With DFT-r2SCAN, we obtain for Ca4RhZn3 in Pmm2 a real part of the dielectric constant at a wavelength of 633 nm of -8.7 and an optical dielectric constant (imaginary part, 633 nm) of 11.
Calculations on tetragonal SrLa2MgIr in P4/mmm, #123 with DFT-r2SCAN yield a real part of the dielectric constant at a wavelength of 633 nm of 0.18 and an optical dielectric constant (imaginary part, 633 nm) of 15.
Calculations on cubic Cu7Zn in Fm-3m, #225 with DFT-r2SCAN yield a real part of the dielectric constant at a wavelength of 633 nm of -12 and an optical dielectric constant (imaginary part, 633 nm) of 6.3.
Calculations on hexagonal Hf4C2AsP in P-6m2, #187 with DFT-r2SCAN yield a real part of the dielectric constant at a wavelength of 633 nm of 8.3 and an optical dielectric constant (imaginary part, 633 nm) of 14.
Calculations on tetragonal NiPt3 in I4/mmm, #139 with DFT-r2SCAN yield a real part of the dielectric constant at a wavelength of 633 nm of -22 and an optical dielectric constant (imaginary part, 633 nm) of 26.
Calculations on rhombohedral Au2InBi in R-3m, #166 with DFT-r2SCAN yield a real part of the dielectric constant at a wavelength of 633 nm of -25 and an optical dielectric constant (imaginary part, 633 nm) of 17.
Calculations on orthorhombic Sr2Pd2Ag in Immm, #71 with DFT-r2SCAN yield a real part of the dielectric constant at a wavelength of 633 nm of -0.93 and an optical dielectric constant (imaginary part, 633 nm) of 9.7.
Calculations on rhombohedral Ba2Mg15Ag2 in R-3m, #166 with DFT-r2SCAN yield a real part of the dielectric constant at a wavelength of 633 nm of -19 and an optical dielectric constant (imaginary part, 633 nm) of 18.
With DFT-r2SCAN, we obtain for ScPd8Te2 in Immm a real part of the dielectric constant at a wavelength of 633 nm of 2.5 and an optical dielectric constant (imaginary part, 633 nm) of 21.
With r2SCAN+rVV10, we obtain for Au2SnBi in R3m a real part of the dielectric constant at a wavelength of 633 nm of -26 and an optical dielectric constant (imaginary part, 633 nm) of 27.
With DFT-r2SCAN, we obtain for orthorhombic BaHfCuAs3 in Cmcm, #63 a real part of the dielectric constant at a wavelength of 633 nm of 5.5 and an optical dielectric constant (imaginary part, 633 nm) of 8.9.
Calculations on orthorhombic NbIrGe in Pnma, #62 with DFT-r2SCAN yield a real part of the dielectric constant at a wavelength of 633 nm of 8.4 and an optical dielectric constant (imaginary part, 633 nm) of 27.
With r2SCAN+rVV10, we obtain for monoclinic Ba6S5F in C2/m, #12 a real part of the dielectric constant at a wavelength of 633 nm of 2.9 and an optical dielectric constant (imaginary part, 633 nm) of 0.18.
Calculations on tetragonal Fe2WSi in P4/mmm, #123 with DFT-r2SCAN yield a real part of the dielectric constant at a wavelength of 633 nm of 5.9 and an optical dielectric constant (imaginary part, 633 nm) of 24.
With DFT-r2SCAN, we obtain for tetragonal CrRh4 in I4/m, #87 a real part of the dielectric constant at a wavelength of 633 nm of -26 and an optical dielectric constant (imaginary part, 633 nm) of 41.
With DFT-r2SCAN, we obtain for Ba3Pd4In4 in Immm a real part of the dielectric constant at a wavelength of 633 nm of -2.8 and an optical dielectric constant (imaginary part, 633 nm) of 15.
With DFT-r2SCAN, we obtain for monoclinic Ca2Zn2Al in C2/m, #12 a real part of the dielectric constant at a wavelength of 633 nm of -11 and an optical dielectric constant (imaginary part, 633 nm) of 14.
Calculations on Cr2NiRu in P4/mmm with DFT-r2SCAN yield a real part of the dielectric constant at a wavelength of 633 nm of 3.9 and an optical dielectric constant (imaginary part, 633 nm) of 35.
With DFT-r2SCAN, we obtain for monoclinic Ba3Mg7Pt4 in C2/m, #12 a real part of the dielectric constant at a wavelength of 633 nm of -7.8 and an optical dielectric constant (imaginary part, 633 nm) of 15.
With DFT-r2SCAN, we obtain for Ba2CdGa7 in P-4m2 a real part of the dielectric constant at a wavelength of 633 nm of -1.4 and an optical dielectric constant (imaginary part, 633 nm) of 26.
Calculations on monoclinic Au2GaBi2 in C2/m, #12 with DFT-r2SCAN yield a real part of the dielectric constant at a wavelength of 633 nm of -18 and an optical dielectric constant (imaginary part, 633 nm) of 28.
With DFT-r2SCAN, we obtain for tetragonal Sc2CoPt in P4/mmm, #123 a real part of the dielectric constant at a wavelength of 633 nm of 1.9 and an optical dielectric constant (imaginary part, 633 nm) of 14.
With DFT-r2SCAN, we obtain for Y2NiZn3 in Pmm2 a real part of the dielectric constant at a wavelength of 633 nm of -9.6 and an optical dielectric constant (imaginary part, 633 nm) of 11.
Calculations on tetragonal Zr3MoRh2 in P4/mmm, #123 with DFT-r2SCAN yield a real part of the dielectric constant at a wavelength of 633 nm of 1.2 and an optical dielectric constant (imaginary part, 633 nm) of 25.
Calculations on cubic NpB12 (neptunium dodecaboride) in Fm-3m, #225 with DFT-r2SCAN yield a real part of the dielectric constant at a wavelength of 633 nm of 10 and an optical dielectric constant (imaginary part, 633 nm) of 17.
With r2SCAN+rVV10, we obtain for tetragonal SrBi2Sb in P4/mmm, #123 a real part of the dielectric constant at a wavelength of 633 nm of -22 and an optical dielectric constant (imaginary part, 633 nm) of 17.
Calculations on trigonal La3Zn2Ge in P-3m1, #164 with DFT-r2SCAN yield a real part of the dielectric constant at a wavelength of 633 nm of -6.2 and an optical dielectric constant (imaginary part, 633 nm) of 23.
Calculations on orthorhombic ZnInSnS4 in Imma, #74 with DFT-r2SCAN yield a real part of the dielectric constant at a wavelength of 633 nm of 6.7 and an optical dielectric constant (imaginary part, 633 nm) of 1.1.
With DFT-r2SCAN, we obtain for tetragonal Co2HfIn in P4/mmm, #123 a real part of the dielectric constant at a wavelength of 633 nm of 12 and an optical dielectric constant (imaginary part, 633 nm) of 22.
With DFT-r2SCAN, we obtain for monoclinic Y3Ru2Sn3 in C2/m, #12 a real part of the dielectric constant at a wavelength of 633 nm of 0.65 and an optical dielectric constant (imaginary part, 633 nm) of 20.
With DFT-r2SCAN, we obtain for monoclinic La8Au2In in C2/m, #12 a real part of the dielectric constant at a wavelength of 633 nm of -11 and an optical dielectric constant (imaginary part, 633 nm) of 23.
Calculations on orthorhombic MgAu3Zn2 in Cmmm, #65 with DFT-r2SCAN yield a real part of the dielectric constant at a wavelength of 633 nm of -16 and an optical dielectric constant (imaginary part, 633 nm) of 21.